Simulation summary

amorphous In-Zn oxide (In:Zn = 1:2), Zn atom (bonded to 4 O; 3.75 Å from the defect) at an O vacancy holding one H (charge +1; as H on metal; the missing O was bonded to 3 In and 2 Zn; nearest metals Zn at 1.9 Å, In at 2.1 Å, In at 2.5 Å, In at 2.7 Å and Zn at 2.7 Å) | r2SCAN meta-GGA (remark: such values missed their lab check; a learned potential made the glass) | quadrupole coupling C_Q of ⁶⁷Zn: 23.0 MHz | field-gradient asymmetry η: 0.39
amorphous gallium zinc oxide with an atomic Ga:Zn ratio of 1:5, Zn atom (with a share of the trapped electrons; neighbours O at 1.92 and 2.07 Å; nearest metal Zn at 2.42 Å; 2.49 Å from the defect) at interstitial H (charge -1; as a hydroxyl; nearest metals Zn at 2.5 Å, Zn at 2.5 Å, Zn at 2.6 Å, Zn at 2.6 Å and Zn at 2.9 Å) | LAK on r2SCAN geometries (remark: such values missed their lab check; a learned potential made the glass; it may ionize in a larger cell; metals trap two of the electrons, and in HSE06 such forms are almost never as stable as charge +1; includes a lasting rearrangement of the glass) | quadrupole coupling C_Q of ⁶⁷Zn: 37.4 MHz | field-gradient asymmetry η: 0.61
amorphous indium zinc oxide with an atomic In:Zn ratio of 1:5, Zn atom (bonded to 4 O; 2.74 Å from the defect) at interstitial H (charge +1; as a hydroxyl; nearest metals Zn at 2.4 Å, Zn at 2.4 Å, Zn at 2.5 Å, In at 2.7 Å and Zn at 2.7 Å) | r2SCAN meta-GGA (remark: such values missed their lab check; a learned potential made the glass) | quadrupole coupling C_Q of ⁶⁷Zn: 12.7 MHz | field-gradient asymmetry η: 0.53